First-principles data

[r2SCAN shifted to the HSE06 gap] CuO12P3Th2 in C2/c: onset of direct absorption at 1 per μm = 5.05 eV, calculated onset above band gap = 0.16 eV, onset of direct absorption at 10 per μm = 5.86 eV, direct absorption at 589 nm = 0.00 per μm, efficiency of an ideal solar cell 0.5 μm thick by direct absorption = 0.0 %
[r2SCAN+rVV10 shifted to the HSE06 gap] Cl6CsLiSn in P312: onset of direct absorption at 1 per μm = 4.61 eV, calculated onset above band gap = 0.14 eV, onset of direct absorption at 10 per μm = 4.81 eV, direct absorption at 589 nm = 0.00 per μm, efficiency of an ideal solar cell 0.5 μm thick by direct absorption = 0.0 %
[r2SCAN+U+rVV10 shifted to the HSE06 gap] Cl8Li2MnU in P2/m: onset of direct absorption at 1 per μm = 3.16 eV, calculated onset above band gap = 0.05 eV, onset of direct absorption at 10 per μm = 5.31 eV, direct absorption at 589 nm = 0.00 per μm, efficiency of an ideal solar cell 0.5 μm thick by direct absorption = 0.6 %
[r2SCAN shifted to the HSE06 gap] Ca2O4Ti in I4/mmm: onset of direct absorption at 1 per μm = 4.54 eV, calculated onset above band gap = 1.10 eV, onset of direct absorption at 10 per μm = 4.67 eV, direct absorption at 589 nm = 0.00 per μm, efficiency of an ideal solar cell 0.5 μm thick by direct absorption = 0.0 %
[r2SCAN shifted to the HSE06 gap] CLiNaO3 in P-6: onset of direct absorption at 1 per μm = 7.35 eV, calculated onset above band gap = 0.81 eV, onset of direct absorption at 10 per μm = 8.39 eV, direct absorption at 589 nm = 0.00 per μm, efficiency of an ideal solar cell 0.5 μm thick by direct absorption = 0.0 %
[r2SCAN+rVV10 shifted to the HSE06 gap] Cl6ThTl2 in P2_1/c: onset of direct absorption at 1 per μm = 5.33 eV, calculated onset above band gap = 0.13 eV, onset of direct absorption at 10 per μm = 5.62 eV, direct absorption at 589 nm = 0.00 per μm, efficiency of an ideal solar cell 0.5 μm thick by direct absorption = 0.0 %
[r2SCAN+rVV10 shifted to the HSE06 gap] InK3S6Y2 in C2/m: onset of direct absorption at 1 per μm = 3.21 eV, calculated onset above band gap = 0.22 eV, onset of direct absorption at 10 per μm = 3.47 eV, direct absorption at 589 nm = 0.00 per μm, efficiency of an ideal solar cell 0.5 μm thick by direct absorption = 2.5 %
[r2SCAN+rVV10 shifted to the HSE06 gap] Cs2P2S6 in Immm: onset of direct absorption at 1 per μm = 3.14 eV, calculated onset above band gap = 0.23 eV, onset of direct absorption at 10 per μm = 3.64 eV, direct absorption at 589 nm = 0.00 per μm, efficiency of an ideal solar cell 0.5 μm thick by direct absorption = 3.3 %
[r2SCAN+rVV10 shifted to the HSE06 gap] Br6CdKY in P-31c: onset of direct absorption at 1 per μm = 4.75 eV, calculated onset above band gap = 0.04 eV, onset of direct absorption at 10 per μm = 5.08 eV, direct absorption at 589 nm = 0.00 per μm, efficiency of an ideal solar cell 0.5 μm thick by direct absorption = 0.0 %
[r2SCAN shifted to the HSE06 gap] B9Ba3O18Y in P6_3/m: onset of direct absorption at 1 per μm = 7.63 eV, calculated onset above band gap = 0.54 eV, onset of direct absorption at 10 per μm = 8.31 eV, direct absorption at 589 nm = 0.00 per μm, efficiency of an ideal solar cell 0.5 μm thick by direct absorption = 0.0 %
[r2SCAN shifted to the HSE06 gap] BiKMo2O8 in P-3m1: onset of direct absorption at 1 per μm = 4.64 eV, calculated onset above band gap = 0.07 eV, onset of direct absorption at 10 per μm = 4.67 eV, direct absorption at 589 nm = 0.00 per μm, efficiency of an ideal solar cell 0.5 μm thick by direct absorption = 0.0 %
[r2SCAN+U+rVV10 shifted to the HSE06 gap] TlBiMnBr6 in P-31c: onset of direct absorption at 1 per μm = 3.71 eV, calculated onset above band gap = 0.03 eV, onset of direct absorption at 10 per μm = 3.93 eV, direct absorption at 589 nm = 0.00 per μm, efficiency of an ideal solar cell 0.5 μm thick by direct absorption = 0.5 %
[r2SCAN shifted to the HSE06 gap] AgBiCaF6 in P4_2nm: onset of direct absorption at 1 per μm = 5.26 eV, calculated onset above band gap = 0.12 eV, onset of direct absorption at 10 per μm = 6.30 eV, direct absorption at 589 nm = 0.00 per μm, efficiency of an ideal solar cell 0.5 μm thick by direct absorption = 0.0 %
[r2SCAN shifted to the HSE06 gap] K4O7Ta2 in C2/m: onset of direct absorption at 1 per μm = 5.99 eV, calculated onset above band gap = 0.66 eV, onset of direct absorption at 10 per μm = 6.59 eV, direct absorption at 589 nm = 0.00 per μm, efficiency of an ideal solar cell 0.5 μm thick by direct absorption = 0.0 %
[r2SCAN shifted to the HSE06 gap] gunningite (ZnSO4·H2O): onset of direct absorption at 1 per μm = 7.90 eV, calculated onset above band gap = 1.27 eV, onset of direct absorption at 10 per μm = 8.71 eV, direct absorption at 589 nm = 0.00 per μm, efficiency of an ideal solar cell 0.5 μm thick by direct absorption = 0.0 %
[r2SCAN+rVV10 shifted to the HSE06 gap] BaF2INa in P4mm: onset of direct absorption at 1 per μm = 5.56 eV, calculated onset above band gap = 0.03 eV, onset of direct absorption at 10 per μm = 6.29 eV, direct absorption at 589 nm = 0.00 per μm, efficiency of an ideal solar cell 0.5 μm thick by direct absorption = 0.0 %